{"compound": "clean α-quartz SiO2(0001) with its dangling bonds closed by Si-O-Si linkages", "system": "reaction WF6 → WF5* + F* (dissociative adsorption), in-plane supercell area of 1.44 nm²", "method": "r2SCAN+rVV10", "remark": "charges from the smooth valence density", "total atomic charge from Bader analysis of the atoms that came from the gas, at the TS [e]": -0.30}
{"compound": "hexagonal La2O3", "space_group": "P-3m1", "system": "N on O's site, net spin 0 μB at charge +7 and 1 μB at charge +6, in a metastable form at charge +6", "method": "DD-r2SCAN", "remark": "it has rearranged away from the named sites; one charge is never the lowest (negative U); an unsure charge correction; the host also self-traps holes; such barriers missed their lab check, and real ones can be far lower", "Marcus activation energy for hole capture by the defect in charge state +6 [eV]": 1.73}
{"compound": "the aqueous cleavage of the Si-Cl bond of Si(SiH3)3-Cl (a cluster model of silicon after a halogen's etch) by water", "system": "1 further explicit water, in pure water, direct path with no adduct", "method": "r2SCAN-D4/SMD//B3LYP-D4", "remark": "this method missed its lab check; no saddle was found, so a constrained structure stands in for it", "ΔG(separated reactants → TS, 25 °C) for concerted Si–O formation, Si–Cl cleavage and H transfer [kJ mol⁻¹]": 82.5}
{"compound": "Ge(111), with one H on each top Ge atom", "system": "etch step (*Ge)SiH2F → *GeH + SiHF(g) (SiHF leaving), 1.25 nm² cell", "method": "HSE06-D3(BJ)//r2SCAN+rVV10", "remark": "r2SCAN+rVV10 missed its lab check on barriers; the products lie above the transition state; the saddle covers only part of the step", "reaction barrier height [eV]": 2.05, "overall energy barrier (largest increase from any state to a subsequent one, including desorption) [eV]": 2.70}
{"compound": "near-interfacial O_i defect in an a-Al2O3/a-InGaZn4O7 stack", "system": "0.7 Å into the amorphous Al2O3 from interface 1, bonded to 1 Al + 3 Zn at charge +1, bonded to 1 Al + 1 Ga + 1 Zn at charge -2", "method": "DFT (r2SCAN)", "remark": "one site in one model; the defect moves or rebonds away from this site; not converged with the cell's size; the same calculation in HSE06 missed its lab check", "effective correlation energy U_eff at charge state -1 [eV]": 0.55}
{"compound": "thermal atomic layer deposition of WSi2 from WOCl4 followed by Si3H8 on the Si-terminated (112) surface of tetragonal WSi2", "system": "doses: 10 Pa for 2 s then 100 Pa for 10 s, with 5 s purges", "method": "a mean-field microkinetic model on optB88-vdW//rev-vdW-DF2 (worse than guessing on published processes)", "remark": "this model missed its lab check; some by-products' volatility is assumed; saturation is unsure, as dense layers rebuild the surface; no growth of WSi2, with solid SiO2 favoured; that may be false, as this functional puts deposition too far uphill", "net GPC (Si, 100 °C) [atoms/nm²]": -0.0050}
{"compound": "4H-silicon carbide", "space_group": "#186", "system": "P-on-Si substitution adjacent to a Sc-on-Si substitution, 4H polytype, charge +1, spin 1/2, on the quasi-cubic site of Si and the quasi-cubic site of Si, about C1 symmetry, nucleus: Si with 4 C at 1.87 to 1.88 Å, 1.87 Å from the atom with the most spin", "method": "PBEsol on HSE06 geometries", "N↑ − N↓ in the atom's Voronoi cell [electrons]": 0.006}
{"compound": "gaseous IMe", "system": "name: 1,3-dimethylimidazol-2-ylidene", "method": "G0W0@ωB97X-D3(BJ)//ωB97X-D3(BJ)", "binding energy of occupied level 1, counted from the highest, with levels of like energy grouped [eV]": 8.5, "binding energy of occupied level 2, counted from the highest, with levels of like energy grouped [eV]": 8.7, "binding energy of occupied level 3, counted from the highest, with levels of like energy grouped [eV]": 9.9, "binding energy of occupied level 4, counted from the highest, with levels of like energy grouped [eV]": 13.3, "binding energy of occupied level 5, counted from the highest, with levels of like energy grouped [eV]": 13.5, "binding energy of occupied level 6, counted from the highest, with levels of like energy grouped [eV]": 13.8}
{"compound": "β-phase Si3N4 (0001) surface with areal densities of 6.0 NH2/nm² and 6.0 NH/nm²", "system": "gain peak (mostly the C-H stretch of CH3 bonded to N) in the infrared difference spectrum (after less before, reacting groups only, field normal to the surface, 20 cm-1 line width) of the step N-Hf(NH2)(NEtMe)2* + NH3 → N-Hf(NH2)2(NEtMe)* + HNEtMe (earlier: Hf(NEtMe)4 binds at N-H and loses NEtMe as HNEtMe, then NH3 replaces the grafted group's NEtMe with NH2, releasing HNEtMe), in-plane cell area of 1.5 nm²", "method": "r2SCAN+rVV10", "remark": "such values missed their lab check in r2SCAN+rVV10; the product may have lower forms", "vibrational frequency in the harmonic approximation [cm-1]": 2960}
{"compound": "Ta_4 cluster on monolayer MoSe2", "system": "best structure from the search, no reaction with the substrate", "method": "DFT-PBEsol", "remark": "the same calculation in r2SCAN+rVV10 missed its lab check; rests on an intact structure that is metastable against reacting with the surface; the program warned about an electronic state", "−E_form per atom of the adsorbed cluster, relative to isolated adatoms (positive = stable) [eV]": 2.86, "ΔE for detaching one adatom to infinite separation on the surface [eV]": 3.96, "E_form per atom (vs. bulk metal) [eV]": 3.23, "E_b = (E_slab + n E_atom − E_cluster/slab)/n [eV]": 5.70, "E_2 + E_2 − E_N (adsorbed clusters, N the total number of atoms) [eV]": 6.23}
{"compound": "amorphous InGaZnO_x (In/Ga/Zn molar ratio 3/1/1)", "system": "10 non-hydroxyl O atoms (those within 4 Å of the defect) at interstitial H (charge -1; as a hydroxyl; nearest metals Ga at 2.6 Å, Ga at 2.7 Å, In at 2.7 Å, In at 2.8 Å and In at 3.2 Å)", "method": "DFT (r2SCAN)", "remark": "not checked against measurements; a learned potential made the glass; metals trap two of the electrons, and in HSE06 such forms are almost never as stable as charge +1; without the cell's charged background, about 0.2 eV higher per unit of positive charge", "mean initial-state ΔE_B(O 1s) relative to the same atoms with no defect [eV]": -0.17}
{"compound": "magnesium oxide", "space_group": "#225", "system": "Ti-on-Mg substitution adjacent to an O monovacancy, charge 0, spin 1, about C4v symmetry, nucleus: Mg with 5 O at 2.09 to 2.12 Å, 2.9 Å from the atom with the most spin, mean of 4 alike", "method": "DD-PBE0 on HSE06 geometries", "magnesium-25 quadrupole coupling constant eQV_zz/h [MHz]": -0.99, "N↑ − N↓ in the atom's Voronoi cell [electrons]": 0.035}
{"compound": "the reaction Zr(CH3O)(MeCp)2(CH3)* + H* → Zr(MeCp)2(CH3)* + CH3OH* on Al-terminated D023-ZrAl3(110)", "method": "harmonic transition-state theory on RPBE//rev-vdW-DF2", "remark": "the saddle is only one stage's, and another may be higher; the barrier may be too low, as DFT didn't follow the whole path; DFT didn't follow the whole path", "log10 of the forward rate constant in s⁻¹ at 200 °C, per site at unit coverages": -6.1, "log10 of the forward rate constant in s⁻¹ at 300 °C, per site at unit coverages": -2.6, "log10 of the forward rate constant in s⁻¹ at 400 °C, per site at unit coverages": -0.2, "log10 of the reverse rate constant in s⁻¹ at 300 °C, per site at unit coverages": 3.0}
{"compound": "AlN(0001) slab with a mixed top termination of 75% Al–OH and 25% Al–H2O", "system": "surface O atom (bonded to H and Al; accepting an H bond from N, donating an H bond to O; level with the adsorbate-free surface's top heavy atom) beside reacted NH3 (turned into NH4 (with H from the slab, with no bond to the surface)), surface coverage 1.00 nm⁻²", "method": "r2SCAN+rVV10", "remark": "the slab has an unscreened polarization field; the surface is metastable, as it has a lower form; other products may be lower", "O–H bond length [Å]": 0.98, "O–Al bond length [Å]": 1.75, "H···acceptor distance of the hydrogen bond donated to O [Å]": 1.81, "H···acceptor distance of the hydrogen bond accepted from N [Å]": 1.51}
{"compound": "hydroxylated α-Al2O3(0001), with 15.3 bridging OH per nm²", "system": "reaction O-H* + O-Al(OH)2* → (O)2Al(OH)* + H2O (condensation; following O-H* + AlMe3 → O-AlMe2* + CH4 and then O-AlMe2* + H2O → O-AlMe(OH)* + CH4 and then O-AlMe(OH)* + H2O → O-Al(OH)2* + CH4; the grafted Al is bonded to one O and one OH of the surface), in-plane supercell area of 1.37 nm²", "method": "RPBE//r2SCAN+rVV10", "remark": "not checked against measurements; the path ends above the lowest product, and the step's own rise may be far lower", "overall energy barrier including desorption (largest rise from any state to a subsequent one) [eV]": 0.75}
{"compound": "the reaction Rh(CH2CHCH2)3* → Rh(CH2CHCH2)2* + CH2CHCH2* on Rh(111) precovered with 7.6 CO per nm²", "system": "1.57 nm² cell", "method": "r2SCAN+rVV10//rev-vdW-DF2", "remark": "the same calculation in rev-vdW-DF2 missed its lab check on clean surfaces' barriers; the path may rise further; any barrier to entering the layer is left out; only an estimate, as no saddle converged; the slab's lower magnetic state isn't used", "apparent activation energy relative to the gas-phase reactant [eV]": -2.15}
{"compound": "InAlP2 (P-4m2) at a substitutional C doping level of 1.4×10²¹/cm³ (12.5% of In positions)", "system": "ordered alloy host, neutral dopants in a periodic supercell, lattice fixed at undoped r2SCAN values, C_s site, without spin-orbit coupling", "method": "LAK on r2SCAN geometries", "remark": "not checked against measurements; another form is close in energy, and other methods may prefer it", "calculated lowest minority-spin in-gap impurity band centre, E − E_VBM [eV]": 1.58, "calculated onset of the lowest minority-spin impurity band in the gap relative to E_VBM [eV]": 1.31, "calculated top of the lowest minority-spin impurity band in the gap above the valence band edge [eV]": 1.68, "occupancy of the lowest minority-spin impurity band in the band gap [%]": 0.0, "carbon share of the lowest minority-spin impurity-derived band in the band gap [%]": 36, "projected weight on the carbon dopant's neighbours of the lowest minority-spin impurity band in the band gap [%]": 22}
{"compound": "adsorbate-free Ta(110)", "system": "surface Ta atom (bonded to 10 Ta, and to Cl of the adsorbate; 0.1 Å above the adsorbate-free surface's top heavy atom; one of 3 alike) beside the adsorbed product of the step SiH2Cl2 → SiH2Cl* + Cl*, surface coverage 0.81 nm⁻²", "method": "r2SCAN ΔSCF on r2SCAN+rVV10 geometries", "remark": "its lab check passed, but had no case like this; the product may have lower forms", "BE(Ta 4f7/2) relative to the Fermi edge with single-line experimental calibration [eV]": 22.13, "binding energy offset of the tantalum 4f7/2 photoemission peak from the substrate's own peak [eV]": 0.56, "initial-state contribution to the Ta 4f7/2 core-level shift relative to the substrate peak [eV]": 0.67, "ΔBE_final(Ta 4f7/2) vs. substrate peak [eV]": -0.11}
{"compound": "a-WO3", "system": "reaction W-O + H2O → W-OH + H-O of one molecule with one W-O bond, breaking one 2.06 Å bond, chosen for its low saddle-point energy, between an attacked W with 6 O ligands and a leaving O linking 2 W at an angle of 105°", "method": "r2SCAN+rVV10", "remark": "this method missed its lab check on reaction energies; a learned potential made the glass; other bonds change too; its cells are open ones, with large voids; the search is unsure in glasses with a metal; the molecule falls apart with no barrier; includes a lasting rearrangement of the glass", "overall reaction energy from the free gas molecule and guest-free glass to the product (negative if downhill) [eV]": -0.85}
{"compound": "reaction intermediate of aqueous Sn–N bond cleavage by HCl in Sn(OH)3-NHSn(OH)3, a molecular cluster representing the oxidized surface of Sn nitride", "system": "3 further explicit waters, etchant at 1 mol/L, its parts already together, a path on which the metal first binds the new group; at this point: with the bond whole and a new group other than water on the metal", "method": "ωB97M-V/SMD//B3LYP-D4", "Sn-N Wiberg bond order (bond to the leaving group)": 0.52}
{"compound": "monoclinic hafnium oxide", "system": "Y-on-Hf substitution adjacent to a Li interstitial defect, charge +1, spin 1/2, about C1 symmetry, nucleus: Hf with 7 O at 2.03 to 2.23 Å, 2.23 Å from the atom with the most spin", "method": "hybrid DFT (HSE06)", "remark": "a lower, rearranged state exists", "N↑ − N↓ in the atom's Voronoi cell [electrons]": -0.011, "N_p↑ − N_p↓ in the atom's PAW sphere [electrons]": -0.001, "N_d↑ − N_d↓ in the atom's PAW sphere [electrons]": -0.011}
{"compound": "amorphous In-Ga oxide (In:Ga = 1:1)", "system": "O atom (bonded to 1 In and 3 Ga at 1.89 to 2.43 Å), defect-free, quenched sample 5", "method": "LAK on r2SCAN geometries", "remark": "such values missed their lab check; a learned potential made the glass", "¹⁷O quadrupolar coupling constant C_Q [MHz]": -2.50}
{"compound": "adsorbate-free Ru(0001)", "system": "band of the antisymmetric Ru-N stretch of NH bonded to three Ru (2 modes per cell) at the reacting site after the step NH2* → NH* + H* (earlier: NH2 is adsorbed alone), in-plane cell area of 1.0 nm²", "method": "DFT-PBEsol", "remark": "such values missed their lab check in r2SCAN+rVV10; the product may have lower forms", "intensity-weighted harmonic frequency ΣI_iω_i/ΣI_i [cm-1]": 468}
{"compound": "decomposition Si(CH3)3(N(C(CH3)(NCH3))(CH3))(a) → Me-amd(a) + Si(CH3)3(a) on Ni (111)", "system": "Me-amd: N,N'-dimethylacetamidinate", "method": "RPBE//rev-vdW-DF2", "remark": "the reactant is unbound in this method, so this means little", "barrier height from the adsorbed reactant to the transition state [eV]": 1.04}
{"compound": "Bi-doped Si3Ge (P-4m2, 1.04% of Si sites substituted, 3.8×10²⁰ cm⁻³)", "system": "chemically ordered alloy, supercell of neutral dopants, mm2 dopant site with 2 Si and 2 Ge nearest neighbors, lattice constants from undoped r2SCAN, SOC not included", "method": "TASK on r2SCAN geometries", "remark": "the same calculation in HSE06 missed its lab check; another form is close in energy, and other methods may prefer it; the sampled k-points may miss some valleys", "E_F − E_V [eV]": 1.064, "electron Drude effective mass [m₀]": 0.451, "Drude plasma frequency [eV]": 1.07}
{"compound": "clean, dimerized Si0.5Ge0.5(100) with p(2x2) dimer buckling", "system": "C atom (in C8H13Pt; bonded to 3 H and Pt; C-Pt 2.06 Å) of reacted Pt(MeCp)Me3 (split into C8H13Pt (on Ge and Si) and CH3 (on Si)), surface coverage 0.82 nm⁻²", "method": "HSE06 ΔSCF on r2SCAN+rVV10 geometries", "remark": "its lab check passed, but had no case like this; one random arrangement of the alloy; other products may be lower", "binding energy E_b of the carbon 1s level with respect to the vacuum level of the surface without adsorbates (calibrated to one measured line) [eV]": 289.11}
{"compound": "amorphous InGaZnO4 with 6.9 OH/nm²", "system": "band of the rock of CH3 bonded to C (mixed with the twist of CH2 bonded to C and Zn; the higher in wavenumber of 2 such; one mode per cell) at the reacting site before the step O-H* + O-ZnEt* → (O)2Zn* + C2H6 (earlier: ZnEt2 binds at O-H and loses Et as C2H6), in-plane cell area of 1.2 nm²", "method": "r2SCAN+rVV10", "remark": "not checked against measurements; one small patch, and a learned potential made the glass", "integrated IR absorption intensity per cell, polarised along the surface normal [km/mol]": 0.0}
{"compound": "adsorbate-free InP(110)", "system": "reaction H2O → OH* + H* (dissociative adsorption), A = 1.47 nm² per surface cell", "method": "ωB97M-V//r2SCAN+rVV10", "remark": "r2SCAN+rVV10 missed its lab check on barriers", "activation energy with respect to the adsorbed reactant [eV]": 1.51, "ΔE‡ measured from the infinitely separated reactants [eV]": 0.57, "reverse barrier from an intermediate [eV]": 0.33}
{"compound": "the aqueous cleavage of the Si-N bond of SiF3-NHSiH3 (a cluster model of silicon nitride) by H3PO4", "system": "no further explicit waters, etchant at 1 mol/L, associative path", "method": "DLPNO-CCSD(T)/CBS//B3LYP-D4 plus ωB97M-V/SMD solvation", "remark": "this method missed its lab check; ωB97M-V's Si-N barriers are far below those from measured etch rates", "Gibbs free energy barrier at 25 °C (largest rise from the reactants or any preceding minimum) [kJ mol⁻¹]": 38.2, "lg(k/s⁻¹) per bond from Eyring theory at 25 °C and c(etchant) = 1 mol/L": 6.1}
{"compound": "amorphous InGaZnO_x (In/Ga/Zn molar ratio 10/1/1)", "system": "O atom (neighbours Ga at 1.90 Å (which has 4 O), In at 2.15 Å (5 O), In at 2.17 Å (5 O)), sample 7, generated by quenching, no defect introduced, smeared by 1 eV, energy axis anchored to the peak position measured for ZnO", "method": "r2SCAN with a full core hole", "remark": "not checked against measurements; a learned potential made the glass", "peak absorption cross section at the oxygen K edge (1st peak out of 3) [Mb]": 0.98, "O K-edge XAS intensity at the top of peak 2 of 3 (as a cross section) [Mb]": 0.89, "maximum cross-section of the 3rd of 3 peaks in the O K-edge absorption spectrum [Mb]": 0.40}
{"compound": "SiO2 on Si(001) (model 3)", "system": "O atom (bonded to 2 Si at 1.61 to 1.62 Å with an angle of 155°; 4.1 Å from the defect's centre; 0.3 Å into the amorphous SiO2 from the interface) at a Si vacancy with added 3 H (charge 0; spin moment 1 μB; 3.3 Å into the Si from the interface) in a stack", "method": "hybrid DFT (HSE06)", "remark": "one small model of the interface", "ground-state O partial charge from intrinsic atomic orbitals [e]": -0.91}
{"compound": "hafnon (hafnium silicate)", "system": "Si-on-Hf antisite defect adjacent to a Si-on-Hf antisite defect, charge +3, spin 3/2, about C1 symmetry, nucleus: O with 1 Si at 1.68 Å and 1 Hf at 2.18 Å, 2.82 Å from the atom with the most spin", "method": "PBEsol on HSE06 geometries", "¹⁷O isotropic hyperfine coupling constant [MHz]": -9.66, "axial component of the ¹⁷O hyperfine tensor, (A∥ − A_iso)/2 [MHz]": -29.6, "¹⁷O nuclear quadrupole coupling e²Qq/h [MHz]": -8.55, "N↑ − N↓ in the atom's Voronoi cell [electrons]": 0.624}